Formula; Space group; Case; Method; Remark; Result
LaPt4Ni intermetallic; P-31m; neutral lanthanum vacancy (next to 18 Pt), 36-atom host supercell, chemical potentials taken from the elemental phases; r²SCAN+SOC; doubtful: it includes the strain energy of another functional's geometry; formation energy 6.04 eV
KFeMo2O8 (potassium iron molybdenum oxide); P-3m1; -; PBEsol+DMFT; -; "largest paramagnetic-state d-shell local moment at long times 4.642 μ_B; max. instantaneous d moment 4.678 μ_B"
Sn5Ge7 (tin germanide); P3; arsenic dopant on a germanium site (next to 4 Sn), on 1 of 21 sublattice sites; r2SCAN; -; substitution energy E_sub 0.00 eV
CdAlAsSe; R3m; (11-20) surface, film thickness 6.2 Å; PBEsol; -; IP 5.52 eV
Sc6Zn2CS; C2/m; -; r2SCAN; -; calculated band-gap energy 0.00 eV
Sc6MnZnN2 (scandium manganese zinc nitride); R32; -; MACE-MPA-0 (machine-learned potential); -; heat of formation -0.84 eV atom⁻¹
ScCuGe; P31m; -; LDA; -; DOS near EF (about ±0.4 eV) 0.236 states/eV per atom
Pd3Se (palladium selenide); I-4; -; PET-OMAD-S (machine-learned potential); -; "shear modulus (VRH average) 12.55 GPa; E_Hill 36.63 GPa; elastic stiffness constant C11 159.6 GPa; elastic stiffness constant C12 142.5 GPa; elastic stiffness constant C13 145.3 GPa; elastic stiffness constant C33 191.6 GPa"